O₄PSb [P2₁/m, #11] (gap: G0W0) was studied in G0W0 from r2SCAN, where its theoretical G0W0 direct quasiparticle gap equals 7.00 eV.
Within r2SCAN+rVV10, InO₂Tl [R3̄m, #166] is found to have an E_f of -1.4 eV per atom.
C₃N₆Y₂ [C2/m, #12] was studied in HSE06 hybrid DFT, where its theoretical direct band gap equals 3.77 eV.
Within r2SCAN meta-GGA, Ta2Zn3Al14Ge [P4/nmm] is found to have an atomic volume of 16 Å³ per atom.
Within r2SCAN meta-GGA, CaInO [P4/mmm, #123] is found to have an E_f of -2.0 eV per atom.
Within r2SCAN meta-GGA, Ga₂SSi [I4̄2d, #122] (temperature: 300) is found to have a highest principal lattice thermal conductivity (LTC) at room temperature from an r2SCAN phonon BTE calculation of 13.84 W m⁻¹ K⁻¹, a κ_L (avg., isotopically pure, 300 K, r2SCAN-BTE) of 13.26 W m⁻¹ K⁻¹, a proportion of heat-carrying phonon scattering due to four-phonon interactions in an r2SCAN BTE calculation at room temperature of 8.9 %, a MFP below which phonons contribute 50% of κ_lat at room temperature (r²SCAN, BTE) of 186.2 nm, an aa component of the lattice thermal conductivity tensor at room temperature (BTE with r2SCAN force constants) of 12.69 W m⁻¹ K⁻¹ and a b-axis lattice thermal conductivity at room temperature from the Boltzmann transport equation with r2SCAN of 12.69 W m⁻¹ K⁻¹.
Within r2SCAN meta-GGA, BaGaAlO4 [P63] is found to have a volumetric mass density of 4.62 g/cc, a signed distance to the hull of all other phases (positive above) of 10 meV/atom and a cohesive energy of 5.69 eV per atom.
Within r2SCAN meta-GGA, the (101) facet of CsO₃P [P4̄2₁c, #114] is found to have an ionization potential (IP) of 6.2 eV.
AuCdIn [R3̄m, #166] was studied in r2SCAN meta-GGA, where its atomic volume equals 23 Å³ per atom.
Within r2SCAN meta-GGA, O₁₁Ru₂Ti₃ [P1̄, #2] is found to have a volumetric mass density of 5.05 g/cc and a cohesive energy of 5.88 eV per atom.
Ba₅CHg₂ [I4/mmm, #139] was studied in r2SCAN meta-GGA, where its atomic volume equals 39 Å³ per atom.
Within AMSET without the carriers' screening of phonons (r2SCAN's bands fitted to HSE06's, with spin-orbit coupling), ZnSb2 [P41212] (temperature: 900, bands: hse06, carriers: electrons, doping: 19) is found to have an electron POP scattering rate at 900 K (undoped crystal) of 20.6 per ps and a Seebeck coefficient calculated with AMSET at 900 K and an electron concentration of 10¹⁹ cm⁻³ of -517 μV/K.
AlInP₂ [I4̄2d, #122] (temperature: 300, bands: hse06, carriers: holes, doping: 19) was studied in strained cells' levels (r2SCAN, without spin-orbit coupling), where its hole deformation potential equals 1.6 eV.
GaInPb₂ [P4/nmm, #129] was studied in r2SCAN meta-GGA, where its magnetic moment equals 0.0 Bohr magnetons per atom.
Within isotropic Eliashberg theory in r2SCAN, Cd₂Pt₅Ti [P4/mmm, #123] is found to have an isotropic Eliashberg T_c (r2SCAN) of 0.0 K.
Within r2SCAN+rVV10, the (100) surface of Cd3Zn5Br16 [C2] is found to have an ionization potential (IP) of 6.8 eV.
Within r2SCAN+rVV10, PoSn [R3m, #160] is found to have a volumetric mass density of 7.93 g/cc, a signed distance to the hull of all other phases (positive above) of -40 meV/atom and a cohesive energy of 3.10 eV per atom.
Within r2SCAN meta-GGA, BIr₂ [P4₂/mnm, #136] is found to have a TDDFT reflectance at 58.4 nm of 24.7 %, a TDDFT reflectance at 30.4 nm of 2.74 %, a 1/α at 58.4 nm (TDDFT) of 4.8 nm and a 1/α at 30.4 nm (TDDFT) of 12.5 nm.
The (110) surface of BaSn5S6 [Pmn21] was studied in r2SCAN+rVV10, where its surface energy σ equals 0.5 J/m2.
BaPtSe₃ [P6₃/mmc, #194] was studied in r2SCAN with spin-orbit coupling, where its E_inv (r2SCAN, negative for inverted bands) equals 0.56 eV.
Within r2SCAN meta-GGA, LaGaC3 [P6/mmm] is found to have a volumetric mass density of 5.44 g/cc, a signed distance to the hull of all other phases (positive above) of -19 meV/atom, a cohesive energy of 6.30 eV per atom and an electronic DOS g(E_F) of 0.18 per eV per atom.
The (211) surface of HfMo2 [Fd-3m] was studied in r2SCAN meta-GGA, where its work function φ equals 3.9 eV.
O₂SbTl [Pbcm, #57] was studied in r2SCAN meta-GGA, where its theoretical energy band gap equals 1.8 eV.
Within derived from AMSET without the carriers' screening of phonons (r2SCAN's bands fitted to HSE06's, with spin-orbit coupling), and from the phonons' Boltzmann equation (r2SCAN+rVV10), Ba4Bi2O [I4mm] is found to have a maximum n-type thermoelectric figure of merit at 600 K (κ_L scaled from 300 K) of 0.21.